Calculated properties

compound	space group	system	theory	remark	net spin on the atom (in its Voronoi cell) [electrons]
4H-silicon carbide	P6₃mc, hexagonal	Ga_Si-Ga_Si complex, 4H polytype, charge -1, spin 1/2, on the hexagonal site of Si and the hexagonal site of Si, about Cs symmetry, nucleus: Si with 4 C at 1.83 to 1.89 Å, 1.83 Å from the atom with the most spin	PBEsol on HSE06 geometries	-	0.004
HfO2	Pca21	Sr on Hf's site next to Ta on Hf's site, charge -2, spin 1/2, about C1 symmetry, nucleus: Hf with 7 O at 1.95 to 2.28 Å, 3.96 Å from the atom with the most spin	PBEsol on HSE06 geometries	the electron may be partly the host's own	0.007
HfZrO4	Pc	Ta on Hf's site next to interstitial O, polar orthorhombic phase, Hf and Zr in alternate (001) planes, charge -2, spin 1/2, about C1 symmetry, nucleus: Zr with 7 O at 2.03 to 2.30 Å, 3.42 Å from the atom with the most spin	DD-PBE0 on HSE06 geometries	-	0.009